Calculated properties

Compound & Space group & Functional & Result \\
\hline
BiSr2Cs2As & P4mm, tetragonal & r2SCAN+rVV10 & V/N 44.7 A^3/atom \\
ZnMo & I4/mmm, tetragonal & r2SCAN & Mo 4d electron count per atom (filled states) 5.5; occupied Mo 4d band centre relative to EF -2.37 eV; Zn 3d electron count per atom (filled states) 9.9; occupied Zn 3d band centre relative to EF -7.58 eV \\
Al3HfSc4 & P4/mmm, tetragonal & r2SCAN & density of states at the Fermi level 0.58 per eV per atom \\
Sn2InZn2 & P4/mbm, tetragonal & r2SCAN & ε2^inter(0.5 eV) 237; ε2^inter(0.75 eV) 151; ε2^inter(1 eV) 103; ε2^inter(1.25 eV) 60; ε2^inter(1.5 eV) 43; ε2^inter(2 eV) 20 \\
C12H14AgN3O3S & Pc, monoclinic & r2SCAN+rVV10 & calculated bandgap energy 1.85 eV \\
wurtz-kesterite SnCoLi2S4 & - & r2SCAN & electron effective mass along the b axis 1.7 m_e; electron effective mass along a 3.2 m_e; electron effective mass perpendicular to the ab plane 30 m_e \\
CrZnY2O6 & P-1, triclinic & r2SCAN+U & 24 component of the elastic stiffness tensor in Voigt notation -3.9 GPa; 25 component of the elastic stiffness tensor in Voigt notation -23.7 GPa; 26 component of the elastic stiffness tensor in Voigt notation -25.6 GPa; 34 component of the elastic stiffness tensor in Voigt notation -20.7 GPa; 35 component of the elastic stiffness tensor in Voigt notation -38.7 GPa; 36 component of the elastic stiffness tensor in Voigt notation 2.0 GPa \\
AlCaNaSi2O7 & P21, monoclinic & r2SCAN & Vzz at the Na nucleus -0.75 ×10²¹ V/m²; asymmetry parameter of the electric field gradient at Na 0.67; magnitude of CQ(Na) 1.89 MHz; highest zero-field quadrupole resonance frequency of the Na nuclei 1.01 MHz; Vzz at the Ca nucleus -2.56 ×10²¹ V/m²; asymmetry parameter of the electric field gradient at Ca 0.05 \\
YbCaRb2Sb2 & P-4m2, tetragonal & r2SCAN+rVV10 shifted to the HSE06 gap & RI at 589 nm (polarization ⊥ c) 2.67; index of refraction along c at a wavelength of 589 nm 2.55 \\
Mn4B3 & Pnma, orthorhombic & r2SCAN & magnetization M 0.00 μ_B/atom \\
SrP15 & P-1, triclinic & r2SCAN+rVV10 & Bader partial charge averaged over Sr sites 1.50 e; Bader partial charge averaged over P sites -0.10 e \\
Li5Rb2B7O14 & Ama2, orthorhombic & r2SCAN & electron band mass 0.62 m_e \\